DFT results

Al3 Nb1 (I4/mmm), D0₂₂ structure, hydrostatic tension | DFT (r2SCAN) | lowest phonon frequency at 12% mean linear strain (small-supercell wavevectors, translational modes excluded, negative if imaginary) 1.72 THz
Al2 Cu1 (I4/mcm), C16-type structure, fully relaxed shear deformation in the (110)[001] system | DFT (r2SCAN) | minimum phonon frequency over q-points commensurate with a small supercell at a shear strain of 17.5% (excluding acoustic modes at Γ, imaginary given as negative) 2.70 THz | minimum phonon frequency over q-points commensurate with a small supercell at a shear strain of 22.8% (excluding acoustic modes at Γ, imaginary given as negative) 0.69 THz
BeO (P63mc), wurtzite structure, in tension along [2-1-10], other stresses relaxed | DFT (r2SCAN) | lowest phonon frequency at 15% tensile strain (small-supercell wavevectors, translational modes excluded, negative if imaginary) 7.03 THz | lowest phonon frequency at 20% tensile strain (small-supercell wavevectors, translational modes excluded, negative if imaginary) 5.27 THz
Ru1 Si1 (Pm-3m), tensile axis ∥ [211], all other σ<sub>ij</sub> = 0 | DFT (r2SCAN) (remark: past the first instability in r2SCAN) | lowest phonon frequency at 7.5% tensile strain (small-supercell wavevectors, translational modes excluded, negative if imaginary) -1.21 THz | lowest phonon frequency at 10% tensile strain (small-supercell wavevectors, translational modes excluded, negative if imaginary) -2.99 THz | lowest phonon frequency at 15% tensile strain (small-supercell wavevectors, translational modes excluded, negative if imaginary) -4.29 THz
Ga1 N1 (F-43m), under (111)[11-2] shear, all other stress components relaxed | DFT (r2SCAN) | minimum phonon frequency over q-points commensurate with a small supercell at a shear strain of 42% (excluding acoustic modes at Γ, imaginary given as negative) 3.93 THz
N2 O1 Si2 (Cmc2<sub>1</sub>), sinoite structure, axes c < b < a, uniaxial tension along [100], other stresses relaxed | DFT (r2SCAN) | lowest phonon frequency at 20% tensile strain (small-supercell wavevectors, translational modes excluded, negative if imaginary) 6.97 THz | lowest phonon frequency at 27.5% tensile strain (small-supercell wavevectors, translational modes excluded, negative if imaginary) 1.63 THz
Al2 Pt1 (Fm-3m), fluorite phase, (110)[1-10] shear deformation with the remaining strain components free to relax | DFT (r2SCAN) | minimum phonon frequency over q-points commensurate with a small supercell at a shear strain of 10.5% (excluding acoustic modes at Γ, imaginary given as negative) 1.59 THz
O2 Zr1 (Pca2<sub>1</sub>), polar o-phase (b < c < a setting), (001)[010] shear, remaining stresses relaxed | DFT (r2SCAN) | lowest q = 0 optic-mode frequency at shear strain γ = 9.6% (negative for an unstable mode) 1.66 THz